Computed values

Q: What does r2SCAN meta-GGA give for the As–P complex (As_{Si}–P_{Si}) in 4H-silicon carbide (polytype 4H, total charge Q = 0, local symmetry Cs) (remark: the structure may be metastable in r2SCAN)?
A: The minimum P-C bond distance at the defect site is 1.681 Å and the net μ_spin is 0 μ_B.

Q: What does r²SCAN molecular dynamics give for the recoil ejection of Cu from the surface of clean Cu(111) + 1.5 O/nm² (kick along the outward normal to Cu, 9 Cu-Cu and 1 Cu-O bonds to the surface, 1.09 Å below the highest atom, 0.66 nm² cell at 0 K, one trajectory at 6.243 eV recoil)?
A: The perpendicular kinetic energy E_⊥ of Cu at 114.45 fs is 0.88 eV and the perpendicular kinetic energy E_⊥ of Cu at 156.45 fs is 0.29 eV.

Q: What does rev-vdW-DF2 on r²SCAN+rVV10 geometries give for one CO molecule in TiSi2O6 with an amorphous structure (at one cell's bottleneck, in a ring of 1 Ti, 7 Si and 8 O atoms, centred 1.7 Å from the nearest atom of the undisturbed glass, closest contact O to O 2.58 Å) (remark: not checked against measurements; a learned potential made the glass)?
A: The overall permeation barrier along the optimal minimum-energy path (MEP) through the glass, referenced to the isolated gas species is 1.08 eV and the E_a for diffusion (highest transition state on the easiest route through the glass vs. the most stable site) is 1.56 eV.

Q: What does HSE06 hybrid DFT give for an H interstitial near the Si3N4/GaN(1-100) interface (amorphous Si3N4 layer, 3.4 Å away from interface 2, bonded to 1 nitrogen when the charge is +1 and to 1 silicon when it is -1) (remark: one site in one model; one charge is only metastable; not converged with the cell's size; this method missed its lab check)?
A: The +1/-1 trap level above the GaN valence band edge is 3.68 eV, the (+1/-1) charge transition level below the CBM of GaN is -0.47 eV, the (+1/-1) charge transition level above the a-Si3N4 VBM is 2.72 eV and the thermodynamic transition level (+1/-1), energy below the conduction band minimum of amorphous Si3N4 is 1.72 eV.

Task: estimate the r²SCAN ΔSCF on r²SCAN+rVV10 geometries result for a C atom (bonded to 2 H, O and C; C-O 1.41 Å, C-C 1.51 Å; one of 2 alike) of intact adsorbed Si(OEt)4 on bare β-Si3N4(0001) (coverage 0.67 per nm²) (remark: its lab check passed, but had no case like this; the surface is metastable, as it has a lower form; partly dissociated, with a bond stretched by over 18%).
Answer: E_B(C 1s) (adsorbate-free surface E_vac = 0, calibrated to one experimental line) 292.50 eV

Task: estimate the r2SCAN meta-GGA result for an O atom (bonded to 3 In; 3.98 Å from the defect) at an O vacancy holding one H (charge -1; as H on metal; the missing O was bonded to 2 In, 1 Ga and 1 Zn; nearest metals Ga at 1.8 Å, In at 2.1 Å, In at 2.2 Å, Zn at 2.2 Å and In at 3.5 Å) in amorphous 5:1:3 indium-gallium-zinc oxide (remark: not checked against measurements; a learned potential made the glass; it may ionize in a larger cell; metals trap two of the electrons, and in HSE06 such forms are almost never as stable as charge +1; without the cell's charged background, about 0.2 eV higher per unit of positive charge; with the core hole its sign may differ).
Answer: initial-state oxygen 1s core-electron binding energy minus its mean value in the film without defects -0.90 eV and initial-state oxygen 1s core-electron binding energy minus that of the same atom without the defect -0.09 eV

Task: estimate the r2SCAN meta-GGA result for an In atom (bonded to 5 O; 2.67 Å from the defect) at an O vacancy holding two H (charge +2; as one H on metal and a hydroxyl; the missing O was bonded to 1 In and 2 Ga; nearest metals Ga at 1.9 Å, Ga at 2.2 Å, In at 2.8 Å, In at 3.4 Å and In at 3.5 Å) in amorphous In-Ga-Zn oxide (In:Ga:Zn = 3:1:1) (remark: not checked against measurements; a learned potential made the glass; without the cell's charged background, about 0.2 eV higher per unit of positive charge; with the core hole its sign may differ).
Answer: initial-state indium 1s core-electron binding energy minus its mean value in the film without defects 0.20 eV and initial-state indium 1s core-electron binding energy minus that of the same atom without the defect 0.46 eV

Task: estimate the ωB97M-V/SMD//B3LYP-D4 result for the scission of the germanium–oxygen bond in Ge(OH)3-OSiH3 (a molecular model for the oxide of SiGe) by HF in water (4 additional explicit H₂O, etchant at 1 mol L⁻¹, associative reaction path) (remark: this method missed its lab check).
Answer: Gibbs free energy of the product complex relative to the separated reactants at 25 °C 22.1 kJ/mol

Q: What does r2SCAN meta-GGA give for Cl substituting for Rh at the Σ3 (112)[1-10] symmetric tilt grain boundary in CsCl-type RhAl (substituting on the most compressed Rh site, one solute atom per 0.87 nm²) (remark: not checked against measurements)?
A: The ΔE_seg from a substitutional site in bulk RhAl (negative = attractive) is -0.44 eV.

Q: What does r²SCAN+rVV10 give for a parallel bilayer of MoSi2N4 in AbBcBbA AbBcBbA stacking (at 2 GPa vertical pressure, sites listed from the bottom up, capitals for anions) (remark: not checked against measurements)?
A: The energy (enthalpy) relative to AbBcBbA BcCaCcB stacking is 104.85 meV per unit cell and the vertical separation between the closest atomic planes of neighboring layers is 3.275 Å.

Task: estimate the r2SCAN meta-GGA result for interstitial F near the interface of amorphous Al2O3 on amorphous InGaZn4O7 (0.9 Å into the amorphous Al2O3 from interface 1, bonded to 1 Al + 1 Ga + 1 Zn at charge -1) (remark: one site in one model; shallow levels aren't counted).
Answer: charge state stable throughout the band gap of amorphous InGaZn4O7 -1 e

Task: estimate the r²SCAN+rVV10 result for a loss peak (mostly the O-H stretch of OH bonded to three La) in the infrared difference spectrum (after less before, reacting groups only, field normal to the surface, 20 cm-1 line width) of the step O-H* + SiMe3(NMe2) → O-SiMe3* + HNMe2 on (0001)-oriented hexagonal La2O3 with a hydroxylated surface (OH coverage: 10.0 nm⁻²) (1.2 nm² per periodic cell) (remark: such values missed their lab check in r2SCAN+rVV10; one of several forms of this termination; the product may have lower forms).
Answer: ω_harm 3816 cm^-1

Task: estimate the ωB97M-V//ωB97X-D3(BJ) result for the bimolecular gas-phase abstraction step GeH3 + ScCl3 → GeH3Cl + ScCl2.
Answer: transmission coefficient κ (Eckart tunneling, highest TS, 100 °C) 1, transmission coefficient κ (Eckart tunneling, highest TS, 200 °C) 1, transmission coefficient κ (Eckart tunneling, highest TS, 300 °C) 1 and transmission coefficient κ (Eckart tunneling, highest TS, 400 °C) 1

Task: estimate the r2SCAN meta-GGA result for vacancy-mediated Au diffusion in titanium monosilicide (TiSi) (No. 62) (on the Ti site, paired with a V_Ti, axes b < c < a) (remark: this method missed its lab check).
Answer: activation energy of diffusion at a fixed vacancy concentration 2.75 eV

Q: What does HSE06 on r²SCAN geometries give for an O atom (bonded to 1 In and 2 Ga; 3.85 Å from the defect) at an O vacancy (charge +2; the missing O was bonded to 1 In and 2 Ga; nearest metals Ga at 2.1 Å, Ga at 2.4 Å, In at 2.5 Å, Ga at 3.6 Å and Ga at 3.6 Å) in amorphous indium-gallium oxide (1:5 In:Ga) (remark: such values missed their lab check; a learned potential made the glass; includes a lasting rearrangement of the glass)?
A: The nuclear quadrupole coupling constant C_Q of ¹⁷O is 4.87 MHz.

Task: estimate the r²SCAN ΔSCF on r²SCAN+rVV10 geometries result for an In atom (in C2H6In; bonded to 2 C, and to Ge of the surface) of reacted InMe3 (split into C2H6In (on Ge) and CH3 (on Ge)) on (2×1)-reconstructed Ge(100) surface with each dimer atom capped by one H (coverage 0.78 × 10¹⁴ cm⁻²) (remark: not checked against measurements; other products may be lower).
Answer: In 3d5/2 core-level shift vs. In bonded to 3 C in gas-phase TMIn -1.19 eV, In 3d5/2 core-level shift, initial-state term, relative to In with 3 C neighbors in gaseous In(CH3)3 0.86 eV and final-state part of the In 3d5/2 CLS vs. In bonded to 3 C in gas-phase trimethylindium -2.05 eV